amorphous InGaZnO4 of low density (5.53 g/cm³), In atom (bonded to 5 O; to 6 O without the defect; 2.47 Å from the defect) at an O vacancy (charge 0; the missing O was bonded to 2 In and 1 Ga; nearest metals In at 1.5 Å, Ga at 1.7 Å, In at 2.5 Å, Zn at 3.2 Å and In at 3.5 Å) by HSE06 on r²SCAN geometries (remark: such values missed their lab check, which had only other elements; a learned potential made the glass) → ¹¹⁵In C_Q 181 MHz
amorphous In-Ga-O with In:Ga = 3:1, In atom (bonded to 6 O; 2.92 Å from the defect) at interstitial H (charge +1; as a hydroxyl; nearest metals In at 2.6 Å, In at 2.7 Å, In at 2.8 Å, In at 2.9 Å and In at 3.0 Å) by LAK on r²SCAN geometries (remark: such values missed their lab check, which had only other elements; a learned potential made the glass; includes a lasting rearrangement of the glass) → ¹¹⁵In C_Q -116 MHz
amorphous In-Ga-Zn oxide (In:Ga:Zn = 1:1:2), In atom (bonded to 6 O; to 5 O without the defect; 2.55 Å from the defect) at interstitial H (charge -1; as a hydroxyl; nearest metals Zn at 2.3 Å, Zn at 2.4 Å, In at 2.5 Å, Zn at 2.8 Å and Zn at 3.1 Å) by LAK on r²SCAN geometries (remark: such values missed their lab check, which had only other elements; a learned potential made the glass; metals trap two of the electrons, and in HSE06 such forms are almost never as stable as charge +1) → ¹¹⁵In C_Q -127 MHz
amorphous indium gallium zinc oxide with an atomic ratio of In:Ga:Zn = 4:2:3, In atom (bonded to 5 O; 3.64 Å from the defect) at interstitial H (charge -1; as H on metal; nearest metals In at 1.8 Å, Ga at 2.3 Å, Ga at 2.7 Å, Zn at 2.8 Å and Zn at 3.0 Å) by r2SCAN (remark: such values missed their lab check, which had only other elements; a learned potential made the glass; usually not the lowest form at this charge) → ¹¹⁵In C_Q 351 MHz, EFG tensor asymmetry 0.84
amorphous In-Ga-Zn oxide (In:Ga:Zn = 3:1:2), In atom (bonded to 6 O; 3.74 Å from the defect) at an O vacancy holding two H (charge +2; as one H on metal and a hydroxyl; the missing O was bonded to 2 In, 1 Ga and 1 Zn; nearest metals In at 2.0 Å, In at 2.2 Å, Ga at 2.2 Å, Zn at 2.9 Å and Ga at 3.4 Å) by r2SCAN (remark: such values missed their lab check, which had only other elements; a learned potential made the glass) → ¹¹⁵In C_Q 251 MHz, EFG tensor asymmetry 0.35
amorphous In2O3, In atom (bonded to 5 O; 3.20 Å from the defect) at an O vacancy holding one H (charge -1; as H on metal; the missing O was bonded to 3 In; nearest metals In at 2.1 Å, In at 2.4 Å, In at 2.5 Å, In at 3.2 Å and In at 3.6 Å) by r2SCAN (remark: such values missed their lab check, which had only other elements; a learned potential made the glass; it may ionize in a larger cell; metals trap two of the electrons, and in HSE06 such forms are almost never as stable as charge +1; includes a lasting rearrangement of the glass; the sign means little, as η is near 1) → ¹¹⁵In C_Q 324 MHz, EFG tensor asymmetry 0.91
amorphous In-Ga-Zn oxide (In:Ga:Zn = 5:1:3), In atom (bonded to 5 O at 2.11 to 2.29 Å), defect-free, quenched sample 4 by LAK on r²SCAN geometries (remark: such values missed their lab check, which had only other elements; a learned potential made the glass) → ¹¹⁵In C_Q -171 MHz
amorphous In-Zn-O with In:Zn = 5:1, In atom (bonded to 6 O; to 5 O without the defect; 2.65 Å from the defect) at interstitial H (charge +1; as a hydroxyl; nearest metals In at 2.5 Å, In at 2.6 Å, In at 2.7 Å, In at 2.9 Å and In at 3.0 Å) by r2SCAN (remark: such values missed their lab check, which had only other elements; a learned potential made the glass) → ¹¹⁵In C_Q 173 MHz, EFG tensor asymmetry 0.69